At the HSE06+D3(BJ) level, an O vacancy with added N near the interface of amorphous HfO2 on monolayer WSe2 (2.0 Å into the amorphous HfO2 from interface 1) (remark: one site in one model; a metastable level; includes a wider rearrangement of the stack; this method missed its lab check) shows a transition level above valence band of monolayer WSe2 (+1/0) of 0.63 eV.

At the RPBE level, a vacancy of Co in Co (Fm-3m) (in the lowest form on its migration path) shows a change in the total moment from the defect of -1.3 μB.

At the optB88-vdW//r²SCAN+rVV10 level, the reaction MoO2Cl* + H2 → MoHO2* + HCl on amorphous HfO$_2$ (6.7 OH per nm²) that has undergone O-H* + MoO$_2$Cl$_2$ → O-MoO$_2$Cl* + HCl (1.19 nm² supercell) (remark: not checked against measurements; one patch of a glass that a learned potential made) shows a reaction energy (from the separated reactants to the separated products) of 1.25 eV.

According to r²SCAN with semicore states, an In atom (bonded to 4 O at 2.06 to 2.12 Å) in low-density amorphous InGaZnO$_4$ (4.75 g/cm³) (quenched, defect-free, sample ID 8) (remark: such values missed their lab check, which had only other elements; a learned potential made the glass) has a quadrupole coupling C_Q of ¹¹⁵In of -218 MHz.

According to ωB97M-V/SMD//B3LYP-D4, the fifth transition state in the aqueous cleavage of the Si-N bond of Si(NH2)F2-N(SiH3)2 (a cluster model of silicon nitride) by water (3 further explicit waters, in pure water, associative path; at this point: Si-N breaks) has a Si-N Wiberg bond order (bond to the leaving group) of 0.20, an intrinsic atomic orbital charge on the central Si of 1.90 e and an intrinsic atomic orbital charge on the leaving N of -1.13 e.

According to DFT-PBEsol, interstitial In in wurtzite ZnO (P63mc) (in the lowest form on its migration path) (remark: depends on the cell's size; not checked against measurements) has a relaxation volume (charge +3, Fermi level at the valence band top) of 26.8 Å³ and a relaxation volume (charge +3, Fermi level at the conduction band bottom) of 31.6 Å³.

At the PBEsol ΔSCF on HSE06 geometries level, an O atom (bonded to 2 Si at 1.62 to 1.69 Å with an angle of 140°; 3.4 Å from the defect's centre; 1.0 Å into the amorphous SiO2 from the Si/SiO2 interface at the channel's upper face) at a Si dangling bond (backed by three Si) (charge -1; 0.2 Å into the Si from the Si/SiO2 interface at the channel's upper face) in a stack of HfO2/SiO2 on Si(001) (remark: atoms' shifts narrowly missed their lab check; one small model of the interface) shows a core-level O 1s binding-energy shift (relative to the mean line inside the amorphous SiO2 on the channel's upper face without the defect) of -1.09 eV, an initial-state part of the O 1s shift (relative to the mean line inside the amorphous SiO2 on the channel's upper face without the defect) of -0.37 eV and a final-state (screening) part of the O 1s shift (relative to the mean line inside the amorphous SiO2 on the channel's upper face without the defect) of -0.72 eV.

According to transition-state theory on rev-vdW-DF2//r²SCAN+rVV10, the reaction RuO4 → RuO4* (between the inhibitors) at a full inhibitor layer of benzotriazole (bound by benzotriazole → C6H4N3* + ½ H2; 4.7 per nm²), less one molecule per cell, on clean Cu(111) (lateral cell area 1.48 nm², under 10 Pa of gas) (remark: not checked against measurements; from a constrained structure, not a true saddle; the inhibitors move aside, over an unknown barrier; the top may be a constrained point on the way into the layer; with estimated vibrations) has a log10 of the reverse rate constant in s⁻¹ (250 °C) of -4.4 and a log10 of the reaction probability per collision (250 °C) of -2.5.